Calculated properties

We ran PBE on KLaZr2O6 (I-42m, No. 121) and found that its reciprocal of the direction-averaged inverse hole effective mass is 1.363 m₀.
When tetragonal Sr2MgWO6 (uniaxially strained by +1.6% along [001], zero transverse strain) is calculated with PBE (remark: doubtful), the reciprocal of the direction-averaged inverse hole effective mass is 2.016 m₀.
When AlGaMgO4 (R3m) (at 3 GPa) is calculated with r2SCAN, the reciprocal of the direction-averaged inverse hole effective mass is 1.138 m₀.
When tetragonal CaTiO3 (I4/mcm, No. 140) (uniaxially strained by -3% along [110], zero transverse strain) is calculated with PBE, the reciprocal of the direction-averaged inverse hole effective mass is 0.668 m₀, the energy relative to the unstrained structure is 11.07 meV/atom and the σ (uniaxial, tension positive) is -10.24 GPa.
When Sb2WO6 (Aea2, No. 41) (biaxial ε∥ = +2%, (010) plane) is calculated with r2SCAN, the reciprocal of the direction-averaged inverse hole effective mass is 2.045 m₀.
We ran PBEsol on ordered CdTe0.75Se0.25 (P-43m, No. 215) (strained +3.6% in shear between [001] and [110]) and found that its reciprocal of the direction-averaged inverse hole effective mass is 0.135 m₀, its energy relative to the unstrained structure is 2.665 meV/atom and its τ_shear is 0.724 GPa.
When SnPbSTe (R3m, No. 160) is calculated with PBEsol, the reciprocal of the direction-averaged inverse hole effective mass is 0.302 m₀.
When Na2CO3 (C2/m, No. 12) ((001)-plane biaxial strain: +3%, cell clamped out of plane) is calculated with r2SCAN (remark: doubtful), the reciprocal of the direction-averaged inverse hole effective mass is 3.384 m₀.
When HfGeSi2O8 (Cmm2) is calculated with r2SCAN, the reciprocal of the direction-averaged inverse hole effective mass is 1.691 m₀.
We ran PBEsol on WSnO4 (Pnna) and found that its reciprocal of the direction-averaged inverse hole effective mass is 1.479 m₀.
When Cu2Cd3P10 (R3m, No. 160) is calculated with rSCAN (remark: doubtful), the reciprocal of the direction-averaged inverse hole effective mass is 0.329 m₀.
We ran LAK on palmierite-type Sr3P2O8 (uniaxial strain ∥ [11-20]: +2%) and found that its reciprocal of the direction-averaged inverse hole effective mass is 2.197 m₀, its energy relative to the unstrained structure is 1.865 meV/atom and its σ (uniaxial, tension positive) is 2.276 GPa.
When Na2BaMgPNO8 (P3, No. 143) (uniaxial strain ∥ [11-20]: +1.2%) is calculated with rev-vdW-DF2 (remark: doubtful), the reciprocal of the direction-averaged inverse hole effective mass is 3.311 m₀.
We ran vdW-DF on PbF2 (Fm-3m, No. 225) (biaxial ε∥ = -2.4%, (001) plane) (remark: doubtful) and found that its reciprocal of the direction-averaged inverse hole effective mass is 4.667 m₀.
When In2Ga3Al3N8 (Cm, No. 8) (uniaxial strain ∥ [001]: +0.5%) is calculated with PBE (remark: doubtful: the differences between the cells may be largely numerical noise or rounding), the reciprocal of the direction-averaged inverse hole effective mass is 0.529 m₀.
When CdSn3O4 (P4mm) is calculated with rev-vdW-DF2, the reciprocal of the direction-averaged inverse hole effective mass is 0.977 m₀.
When B2TaNbO8 (I-4m2) (+1% uniaxial strain along [110]) is calculated with PBEsol, the reciprocal of the direction-averaged inverse hole effective mass is 1.772 m₀.
We ran LDA on ZrGeO4 (I-4m2, No. 119) (remark: doubtful) and found that its reciprocal of the direction-averaged inverse hole effective mass is 5.190 m₀.
We ran vdW-DF2 on Lu2GaScO6 (P-6m2, No. 187) and found that its reciprocal of the direction-averaged inverse hole effective mass is 1.429 m₀.
We ran PBE on In2GaAl3P6 (P-4m2) (-3% biaxial strain in the (110) plane, other dimensions held) and found that its reciprocal of the direction-averaged inverse hole effective mass is 0.282 m₀.
We ran optB88-vdW on CuBiCl4 (C2/m, No. 12) (remark: doubtful) and found that its reciprocal of the direction-averaged inverse hole effective mass is 2.316 m₀.
When Y2In3BN6 (Cm, No. 8) is calculated with LDA, the reciprocal of the direction-averaged inverse hole effective mass is 1.163 m₀.
When BaPbHf2O6 (P4/mmm, No. 123) is calculated with PBE (remark: doubtful), the reciprocal of the direction-averaged inverse hole effective mass is 1.572 m₀.
We ran PBE on ZrS2O6 (Pa-3, No. 205) and found that its reciprocal of the direction-averaged inverse hole effective mass is 2.357 m₀.